Calculated properties

formula & symmetry & theory & result & measured \\
\hline
Al₃PAs₂ & P3m1 & PBE+D3(BJ) & atomic volume 21.9 Å³/atom & - \\
Cu & Fm-3m & MEAM (force field) & polycrystalline longitudinal elastic wave velocity vl 4.856 km/s; S-wave velocity of the polycrystalline material 2.399 km/s; θD from elastic constants 352.3 K & longitudinal speed of sound = 5.01 km/s (approximate), transverse speed of sound = 2.26 km/s (293 K, isotropic solid), Debye temperature = 315 K (fcc, 298 K) \\